Sn interstitial in hydrogenated amorphous silicon nitride (a-SiN:H, 20 at.% H), charge +2, Fermi level at the gap centre, ⟨lowest-energy site⟩ averaged over the simulation cells by r2SCAN (remark: not checked against measurements; the glass is a bond-switching model; the guest binds to a flaw of the glass in some cells) → formation energy in the Sn-rich limit (bulk Sn reference) 2.85 eV, solution energy relative to an isolated Sn atom -0.28 eV
star-C4 adsorbed on Co/Si-terminated CoSi(100), star-C4: three bare carbon atoms around a fourth by RPBE//rev-vdW-DF2 (remark: the same calculation in rev-vdW-DF2 missed its lab check) → E_f (vs. CH4(g), H2(g)) 9.71 eV
bare AlN (10-10) substrate, Hf atom (in C6H18HfN3; bonded to 3 N, and to 2 N of the surface) of the adsorbed product of the step Hf(NMe2)4 → Hf(NMe2)3* + NMe2*, adsorbed at an areal density of 1.08/nm² by HSE06 ΔSCF on r2SCAN+rVV10 geometries (remark: not checked against measurements; the product may have lower forms; less sure for a transition metal in a compound) → Hf 4f7/2 binding energy shift relative to Hf bonded to 4 N in gas-phase Hf(NMe2)4 0.92 eV
SnF4(001) surface, ligand transfer F* + SiCl4 → Cl* + SiFCl3, which hands Cl to a top Sn atom (originally bonded to 6 F), surface area of 1.65 nm² per cell by transition-state theory on RPBE//r2SCAN+rVV10 (remark: r2SCAN+rVV10 missed its lab check on barriers) → lg(r/s⁻¹) per free surface site at 150 °C, starting from the gas at a pressure of 1 Torr -21.0, lg(r/s⁻¹) per free surface site at 250 °C, starting from the gas at a pressure of 1 Torr -16.8, lg(r/s⁻¹) per free surface site at 350 °C, starting from the gas at a pressure of 1 Torr -14.0
interstitial Mg in a bond-switching model of normal-density amorphous SiO2, mean over the most stable site of each cell by r2SCAN+rVV10 on r2SCAN geometries (remark: not checked against measurements; the glass is a bond-switching model) → E(2+/0) - E_VBM 3.51 eV
Al–O bond-breaking reaction of the Al2O3 model cluster Al(OH)2(H2O)-OAl(OH)2(H2O) with AcOH in water, microsolvated by 3 extra waters, 1 mol/L etchant, metal binds the entering ligand first by ωB97M-V/C-PCM//B3LYP-D4 (remark: this method missed its lab check; the change with temperature is unreliable; the metal has fewer neighbors than in many solids, so may react far more easily than its film; the metal may hold too few waters; ωB97M-V's barriers on metals are below measured ones; forms with a further bridge, which can be much lower, were left out) → per-bond log10 TST rate (rate in s⁻¹) for 1 M etchant at T = 80 °C 5.2
amorphous InGaZnO4 of low density (5.53 g/cm³), Zn atom (bonded to 4 O; 3.54 Å from the defect) at an O vacancy holding two H (charge 0; as two H on metals; the missing O was bonded to 2 In, 1 Ga and 1 Zn; nearest metals Ga at 1.7 Å, Zn at 2.1 Å, In at 2.5 Å, In at 2.8 Å and Ga at 2.9 Å) by HSE06 on r2SCAN geometries (remark: such values missed their lab check; a learned potential made the glass) → ⁶⁷Zn NQCC (C_Q) 32.5 MHz
diamond cubic Si, Au on a lattice site complexed with Te on a lattice site, total magnetization (μB): 1 for q = 0, 0 for q = -1 by HSE06 → ΔQ in the one-dimensional configuration coordinate diagram (0/-1) 2.36 amu^½ Å, maximum displacement of any atom between the q = 0 and q = -1 geometries 0.11 Å
polar Pca2₁ Hf0.5Zr0.5O2 with cation-site V and anion-site N fractions of 12.5% and 6.25% respectively, zero pressure, single Hf14Zr14V4O60N4 SQS realization, uniform (no nucleation or domain walls) switching through the tetragonal phase by r2SCAN+rVV10 (remark: not checked against measurements; the tetragonal structure is distorted) → activation barrier for ferroelectric switching 70.4 meV per formula unit, relative energy of the reversed state (initial state = 0, dopants not redistributed) 34.8 meV per formula unit, spontaneous polarisation along c, taken as half the switched charge 37.6 μC/cm²
O vacancy with one H inside, in amorphous InZnO (cation ratio In:Zn = 5:1), total charge -1, r(H–In)₁ = 1.75 Å, r(H–In)₂ = 2.21 Å, r(H···O) = 2.79 Å to the nearest O by r2SCAN (remark: a learned potential made the glass; this method's wavenumbers just missed their lab check) → highest harmonic vibrational frequency of H 1626 1/cm, Bader charge of H -0.42 e
wurtzite CoO(0001) with 5.7 bridging OH per nm² (a model of cobalt's native oxide) versus methylated amorphous SiO2 (a model of SiOCH), with 2.8 Si-CH3 and 1.4 OH per nm², initial uptake of bis(ethylcyclopentadienyl)ruthenium after the inhibitor acetylacetone (enol) (100 Pa; a full layer wherever it stays), precursor pressure of 10 Pa by transition-state theory on HSE06-D3(BJ)//r2SCAN+rVV10 (no better than guessing on published processes) (remark: r2SCAN+rVV10 missed its lab check on sticking probabilities; first steps on ideal surfaces, not a film's selectivity; one patch of a glass that a learned potential made; the limits are for a further step that takes 1 s or no time; the slab may have a lower form; this approach missed its lab check on selectivity; uptake on SiOCH may be too high; uptake on oxidised Co is rough) → lower limit of log10 of the uptake rate on oxidized Co over that on SiOCH at 150 °C -18.5, upper limit of log10 of the uptake rate on oxidised Co over that on SiOCH at 150 °C -15.2
reaction Ti(CH3)2(Cp)* → Ti(CH3)(Cp)* + CH3* on Al-terminated Al3Ti(110) by rev-vdW-DF2 (remark: this method missed its lab check) → energy barrier for the surface reaction from the adsorbed initial state 0.09 eV